First-principles data

Task: estimate the DFT (PBEsol) result for Zn4BeSe4Te [Imm2, orthorhombic].
Answer: enthalpy of formation -0.6 eV/atom

Q: What does GAM give for ordered CdS0.25Se0.5Te0.25 [I-4, tetragonal] (remark: doubtful: it includes the strain energy of another functional's geometry)?
A: The enthalpy of formation is -0.4 eV/atom.

Q: What does DFT (PBEsol) give for LaAuO3 [P21/m]?
A: The enthalpy of formation is -1.9 eV/atom.

Q: What does MS-B86bl give for Mg5Ni [P4/mmm]?
A: The enthalpy of formation is 0.0 eV/atom.